Calculated properties

Calculations on ZrTaSnSe6 (Cm) with optPBE-vdW yield a calculated energy band gap of 0.00 eV.

Calculations on ReLaRb2N4 (I-4, tetragonal) with PET-OMat-S (machine-learned potential) (remark: doubtful: it relaxed to a cell whose proportions differ from the given one's by over 8%) yield a min. optical phonon freq. at Γ (imag. as negative) of -37.09 cm⁻¹.

With SevenNet-0 (machine-learned potential), we obtain for Ga4As3Bi (Amm2, orthorhombic) (Pm order) a ΔE vs. Amm2 order of 0.000 meV per atom.

With r2SCAN+D3(BJ), we obtain for SnAl2CdO6 (P-3m1, trigonal) (+2% biaxial strain in the (0001) plane, other dimensions held) an average nearest-neighbor distance of 1.922 Å, a shortest bond length from Al to its first coordination sphere of 1.701 Å and a longest Al bond length in the first coordination shell of 1.917 Å.

Calculations on CuIr2LiO6 (R3, rhombohedral) with mBEEF yield a calculated energy band gap of 0.00 eV.

Calculations on Ta5Au (C2/m) with PET-OMAD-S (machine-learned potential) yield a formation energy of -0.03 eV/atom.

Calculations on Al3Fe5 (Cmmm, orthorhombic) (+0.75% uniaxial strain along [001]) with PET-OMat-S (machine-learned potential) yield a total energy per atom referenced to zero strain of 0.410 meV per atom and an axial stress under uniaxial loading (tensile positive) of 1.575 GPa.

Calculations on Au5Co (Cmmm) (spins ferromagnetic) with r²SCAN yield a net magnetization of 0.33 μ_B/atom.